Task: estimate the r²SCAN result for an In atom (neighbours O at 2.04, 2.06, 2.14, 2.28 and 2.30 Å; nearest metal Ga at 3.29 Å; 5.08 Å from the defect) at an O vacancy (charge +1; the missing O was bonded to 1 In and 2 Ga; nearest metals Ga at 2.1 Å, Ga at 2.5 Å, In at 2.6 Å, In at 3.3 Å and Ga at 3.3 Å) in amorphous In-Ga oxide (In:Ga = 2:1) (remark: not checked against measurements; a learned potential made the glass; it may ionize in a larger cell; this method's Ga and In couplings were 30 to 70% too small in two measured radicals; the isotropic part lacks core polarization; this form is never the stable one in HSE06).
Answer: isotropic ¹¹⁵In HFCC 259 MHz, ¹¹⁵In hyperfine interaction along the principal axis of weakest coupling 255 MHz, middle eigenvalue of the In-115 hyperfine matrix (ordered by magnitude) 256 MHz and strongest principal hyperfine coupling to the indium-115 nucleus 265 MHz

Q: What does HSE06 on r2SCAN geometries give for an In atom (neighbours O at 2.12, 2.15, 2.21, 2.22, 2.27 and 2.27 Å; nearest metal Ga at 2.99 Å; 4.83 Å from the defect) at an O vacancy (charge +1; the missing O was bonded to 2 Ga and 1 Zn; nearest metals Ga at 1.6 Å, Zn at 2.6 Å, Ga at 2.7 Å, Ga at 2.9 Å and Ga at 3.1 Å) in amorphous InGaZnO_x (In/Ga/Zn molar ratio 1/2/1) (remark: not checked against measurements; a learned potential made the glass; this method's Ga and In couplings were 30 to 70% too small in two measured radicals; the isotropic part lacks core polarization; this form is never the stable one in HSE06)?
A: The isotropic ¹¹⁵In HFCC is 65.3 MHz, the ¹¹⁵In hyperfine interaction along the principal axis of weakest coupling is 63.2 MHz, the middle eigenvalue of the In-115 hyperfine matrix (ordered by magnitude) is 63.5 MHz and the strongest principal hyperfine coupling to the indium-115 nucleus is 69.1 MHz.

Task: estimate the HSE06 on r2SCAN geometries result for an In atom (neighbours O at 2.09, 2.17, 2.19, 2.32, 2.34 and 2.38 Å; nearest metal Ga at 2.99 Å; 5.09 Å from the defect) at an O vacancy holding one H (charge 0; as H on metal; the missing O was bonded to 2 In and 1 Zn; nearest metals Zn at 1.7 Å, In at 2.3 Å, In at 2.4 Å, Ga at 3.2 Å and Ga at 3.7 Å) in amorphous InGaZnO4 with a low mass density of 4.75 g cm⁻³ (remark: not checked against measurements; a learned potential made the glass; this method's Ga and In couplings were 30 to 70% too small in two measured radicals; the isotropic part lacks core polarization; this form is never the stable one in HSE06).
Answer: isotropic ¹¹⁵In HFCC 129 MHz, ¹¹⁵In hyperfine interaction along the principal axis of weakest coupling 124 MHz, middle eigenvalue of the In-115 hyperfine matrix (ordered by magnitude) 125 MHz and strongest principal hyperfine coupling to the indium-115 nucleus 138 MHz

Q: What does HSE06 on r2SCAN geometries give for an In atom (neighbours O at 2.06, 2.07, 2.10 and 2.13 Å; nearest metal Ga at 3.27 Å; 4.16 Å from the defect) at an O vacancy (charge +1; the missing O was bonded to 1 In, 1 Ga and 1 Zn; nearest metals In at 2.0 Å, Ga at 2.1 Å, Zn at 2.2 Å, Ga at 3.3 Å and Ga at 3.7 Å) in amorphous In-Ga-Zn oxide (In:Ga:Zn = 1:4:1) (remark: not checked against measurements; a learned potential made the glass; this method's Ga and In couplings were 30 to 70% too small in two measured radicals; the isotropic part lacks core polarization; this form is never the stable one in HSE06)?
A: The isotropic ¹¹⁵In HFCC is 26.4 MHz, the ¹¹⁵In hyperfine interaction along the principal axis of weakest coupling is 26.0 MHz, the middle eigenvalue of the In-115 hyperfine matrix (ordered by magnitude) is 26.1 MHz and the strongest principal hyperfine coupling to the indium-115 nucleus is 27.1 MHz.

Q: What does LAK on r2SCAN geometries give for an In atom (neighbours O at 2.08, 2.12, 2.12 and 2.18 Å; nearest metal Zn at 2.81 Å; 1.96 Å from the defect) with the most spin in its sphere at an O vacancy (charge +1; the missing O was bonded to 3 In and 1 Zn; nearest metals In at 2.0 Å, Zn at 2.0 Å, In at 2.4 Å, In at 2.8 Å and Zn at 3.7 Å) in amorphous InGaZnO_x (In/Ga/Zn molar ratio 1/1/2) (remark: not checked against measurements; a learned potential made the glass; the isotropic part lacks core polarization; this form is never the stable one in HSE06)?
A: The isotropic ¹¹⁵In HFCC is 2277 MHz, the ¹¹⁵In hyperfine interaction along the principal axis of weakest coupling is 2210 MHz, the middle eigenvalue of the In-115 hyperfine matrix (ordered by magnitude) is 2215 MHz and the strongest principal hyperfine coupling to the indium-115 nucleus is 2406 MHz.

Q: What does LAK on r2SCAN geometries give for the metal with the most spin at an O vacancy holding one H (charge 0; with one electron trapped on metals) in amorphous indium-gallium oxide (1:2 In:Ga) (remark: not checked against measurements; a learned potential made the glass; the isotropic part lacks core polarization; such forms are almost never the stable ones)?
A: The isotropic ¹¹⁵In hyperfine coupling (mean over 4 sites where that is In) is 6696 MHz, the isotropic hyperfine coupling constant (hfcc) of indium-115, minimum for the 4 sites in which that atom is indium is 2413 MHz, the highest ¹¹⁵In Fermi contact hyperfine coupling over 4 sites where the metal in question is In is 9283 MHz and the scatter (1σ) of the isotropic ¹¹⁵In hyperfine coupling (over 4 sites where that is In) is 2983 MHz.

Task: estimate the HSE06 on r2SCAN geometries result for an In atom (neighbours O at 2.12, 2.13, 2.14 and 2.16 Å; nearest metal Zn at 2.77 Å; 2.59 Å from the defect) at an O vacancy holding one H (charge 0; as H on metal; the missing O was bonded to 1 In, 1 Ga and 2 Zn; nearest metals Ga at 1.6 Å, Zn at 1.9 Å, In at 2.6 Å, Zn at 2.6 Å and Zn at 3.6 Å) in amorphous InGaZnO_x (In/Ga/Zn molar ratio 1/3/2) (remark: not checked against measurements; a learned potential made the glass; it may ionize in a larger cell; this method's Ga and In couplings were 30 to 70% too small in two measured radicals; the isotropic part lacks core polarization; this form is never the stable one in HSE06).
Answer: isotropic ¹¹⁵In HFCC 2139 MHz, ¹¹⁵In hyperfine interaction along the principal axis of weakest coupling 2073 MHz, middle eigenvalue of the In-115 hyperfine matrix (ordered by magnitude) 2078 MHz and strongest principal hyperfine coupling to the indium-115 nucleus 2266 MHz

Q: What does LAK on r2SCAN geometries give for an In atom (neighbours O at 2.04, 2.06, 2.07 and 2.10 Å; H at 2.30 Å; nearest metal Zn at 3.21 Å; 2.3 Å from the defect) at interstitial H (charge 0; as H on metal; nearest metals Zn at 1.7 Å, In at 2.3 Å, Zn at 2.5 Å, Ga at 2.6 Å and Ga at 3.2 Å) in amorphous InGaZnO_x (In/Ga/Zn molar ratio 1/3/6) (remark: a learned potential made the glass; the structure isn't a minimum in HSE06; the isotropic part lacks core polarization; this form is never the stable one in HSE06)?
A: The isotropic ¹¹⁵In HFCC is -179 MHz, the ¹¹⁵In hyperfine interaction along the principal axis of weakest coupling is -174 MHz, the middle eigenvalue of the In-115 hyperfine matrix (ordered by magnitude) is -177 MHz and the strongest principal hyperfine coupling to the indium-115 nucleus is -186 MHz.